First-principles data

compound & symmetry & case & theory & ionization potential [eV] & expt. \\
\hline
NaBGeO4 & I-4 & (100) surface, 9.6 Å film & mBEEF & 6.74 & - \\
Te (010) surface & P2$_1$2$_1$2$_1$ & 17.0 Å film & TASK & 4.60 & Te (P3121): ionisation energy 4.9 eV (photoemission threshold) \\
tetragonal BiOCl & - & 2D form, 2 layers & rev-vdW-DF2 & 7.65 & - \\
MgTe & R$\bar{3}$m & 2D form, 4 layers & DFT (LDA) & 5.76 & - \\
MoK$_2$O$_2$S$_2$ (001) surface & C2/c & 8.2 Å film & DFT-HSE06 & 6.55 & - \\
InSiTe$_3$ & C2/m & 2D form, 2 layers & TM & 5.27 & - \\
UO$_3$ (100) surface & P2$_1$2$_1$2$_1$ & 7.8 Å film & HLE16 & 9.10 & - \\
Al$_2$InSc$_2$N$_5$ (010) surface & Imm2 & 8.8 Å film & AM05 & 4.02 & - \\
Ga$_4$InPSb$_4$ (11$\bar{2}$0) surface & R3m & 8.6 Å film & DFT-HSE06 & 5.02 & - \\
HgS (100) surface & Pmn2$_1$ & 9.6 Å film & HSEsol & 6.00 & HgS (phase not stated): ionisation energy 5.9 eV (photoelectric threshold) \\
InYSe$_3$ (11$\bar{2}$0) surface & R3c & 14.1 Å film & DFT-PBEsol & 5.81 & - \\
Bi$_2$CaO$_4$ (110) surface & Fdd2 & 8.2 Å film & HSE12s & 4.42 & - \\